First-principles data

zinc oxide, sodium–sulfur defect pair (Na_Zn–S_O), charge 0, spin 1/2, about C3v symmetry, nucleus: S with 3 Zn at 2.28 Å and 1 Na at 2.60 Å, part of the defect and with the most spin | DD-PBE0 on HSE06 geometries (remark: this charge is never the stable one; the isotropic part lacks core polarization) | isotropic component of the sulfur-33 hyperfine interaction: 10.6 MHz | anisotropic ³³S hyperfine parameter b (A∥ = a + 2b): 64.6 MHz
gallium nitride, manganese–sulfur defect pair (Mn_Ga–S_N), charge 0, spin 5/2, about Cs symmetry, nucleus: S with 3 Ga at 2.23 to 2.25 Å and 1 Mn at 2.33 Å, part of the defect, 2.33 Å from the atom with the most spin | r2SCAN on HSE06 geometries (remark: the isotropic part lacks core polarization) | isotropic component of the sulfur-33 hyperfine interaction: 7.05 MHz | anisotropic ³³S hyperfine parameter b (A∥ = a + 2b): 0.81 MHz
zinc-blende GaAs [F-43m], Ga on As's site next to S on As's site, charge 0, spin 1/2, about C1 symmetry, nucleus: S with 4 Ga at 2.43 to 2.52 Å, part of the defect, 4.06 Å from the atom with the most spin | r2SCAN on HSE06 geometries (remark: sensitive to the k-mesh; the isotropic part lacks core polarization) | isotropic component of the sulfur-33 hyperfine interaction: -1.08 MHz | anisotropic ³³S hyperfine parameter b (A∥ = a + 2b): 0.22 MHz
β-gallium(III) oxide, lithium–sulfur defect pair (Li_Ga–S_O), charge -1, spin 1/2, on the Ga site with 4 O at a mean 1.84 Å and the O site with 3 Ga at a mean 1.91 Å, about Cs symmetry, nucleus: S with 2 Ga at 2.30 Å and 1 Li at 2.37 Å, part of the defect and with the most spin | DD-PBE0 on HSE06 geometries (remark: this charge is never the stable one; the isotropic part lacks core polarization) | isotropic component of the sulfur-33 hyperfine interaction: 13.4 MHz | anisotropic ³³S hyperfine parameter b (A∥ = a + 2b): 76.2 MHz
BN [F-43m], S on N's site next to a vacancy of N, charge +1, spin 1/2, about Cs symmetry, nucleus: S with 4 B at 1.79 to 1.87 Å, part of the defect, 2.95 Å from the atom with the most spin | r2SCAN on HSE06 geometries (remark: a lower, rearranged state exists; the isotropic part lacks core polarization) | isotropic component of the sulfur-33 hyperfine interaction: 7.90 MHz | anisotropic ³³S hyperfine parameter b (A∥ = a + 2b): 1.90 MHz
silicon, sulfur–zinc defect pair (S_Si–Zn_Si), charge +1, spin 1/2, about Cs symmetry, nucleus: S with 3 Si at 2.34 to 2.35 Å and 1 Zn at 2.59 Å, part of the defect, 4.03 Å from the atom with the most spin | DD-PBE0 on HSE06 geometries (remark: probably depends on the cell's size; the isotropic part lacks core polarization) | isotropic component of the sulfur-33 hyperfine interaction: -1.11 MHz | anisotropic ³³S hyperfine parameter b (A∥ = a + 2b): 0.59 MHz